Computed values

BeO2 [Pa-3, #205] by B1WC => calculated Eg^dir 6.339 eV
Mg2ZnO3 [P-6m2, #187] by HSE06 => calculated Eg^dir 4.216 eV
Hf2Nb3Pt [R-3m, #166] by r2SCAN => lowest optical-branch frequency at the BZ center (negative for an imaginary mode) 87.89 cm-1
In2NP [P3m1, #156], +1.5% biaxial strain in the (0001) plane by r2SCAN => strain energy per atom 4.133 meV per atom, mean biaxial stress (tension positive) 2.061 GPa
LuMnNiGe2 [I-4m2] by HSE06 (remark: doubtful) => V/N 16.8 A^3/atom
TiRhAl2 [P4mm, #99] by HSEsol => calculated energy gap 0.00 eV
FeCo4Pd [P3m1, #156] by r2SCAN => V/N 11.8 A^3/atom
AlAsTe2 [R3m, #160] by PET-OMAD-S (machine-learned potential) => lowest optical-branch frequency at the BZ center (negative for an imaginary mode) 56.74 cm-1
VSn3Se8 [P2/m, #10] by rVV10 => electronic DOS in a window of about ±0.4 eV centered on the Fermi energy 0.491 states/eV per atom, near-EF spin polarization 35.61 %, VRH shear modulus G 15.28 GPa, aggregate Young's modulus Y (VRH) 40.47 GPa, max. atomic spin moment ms 1.060 μ_B, polycrystalline Poisson's ratio ν (Hill average) 0.324
Nb6CN5 [R32] by LDA => electronic DOS in a window of about ±0.4 eV centered on the Fermi energy 0.317 states/eV per atom
Cd2HgS2Te [P3m1, #156] by BEEF-vdW => calculated energy gap 0.00 eV
HgYOSe [C2, #5], on the lattice of HgBiOSe by r2SCAN0 => calculated energy gap 3.19 eV
Cs2AgAuTe2 [P-6m2, #187], +0.5% uniaxial strain along [0001] by HSE06 => V/N 37.5 A^3/atom
SnGeSi6 [Pmm2, #25], at 2 GPa by ωB97X => calculated energy gap 5.11 eV
Ga3BAs4 [R3m, #160], on the lattice of Ga3BP4 by HSE06 => calculated energy gap 0.97 eV
Na2HgSiS2Se2 [Fmm2, #42] by PBEsol (remark: without LO-TO splitting) => highest optical phonon frequency at Γ 489 cm-1
Tl2Pb2S3 [C2/m, #12], -1% biaxial strain in the (001) plane by r2SCAN+rVV10+SOC => strain energy per atom 1.254 meV per atom, mean biaxial stress (tension positive) -0.736 GPa
MgZn3S4 [P-43m], on the lattice of Zn3CdS4 by r2SCAN => average nearest-neighbor distance 2.377 Å, mean Mg-site bond distance (CN = 4) 2.447 Å
Zn2SSe [I-42d], +1% biaxial strain in the (110) plane by PBEsol => V/N 21.0 A^3/atom
Zr2N2O [I4/mmm, #139] by MN15 => calculated Eg^dir 4.771 eV
Ge4Si3C [Pm, #6], -1.2% biaxial strain in the (100) plane by r2SCAN => electronic DOS in a window of about ±0.2 eV centered on the Fermi energy 0.102 states/eV per atom, strain energy per atom 3.666 meV per atom, mean biaxial stress (tension positive) -2.643 GPa
Ti6O [P-31m, #162], +3.6% uniaxial strain along [0001] by LDA => electronic DOS in a window of about ±0.2 eV centered on the Fermi energy 0.832 states/eV per atom, strain energy per atom 12.51 meV per atom, uniaxial stress (tension positive) 7.836 GPa
CsSr2F5 [I4/mmm, #139] by HSE06 => calculated energy gap 7.83 eV
In4AlSb5 [I-4, #82] by PBEsol => V/N 33.4 A^3/atom